At the PET-OMat-S (machine-learned potential) level, TaNiAl [Imma] shows a bulk modulus of 184 GPa.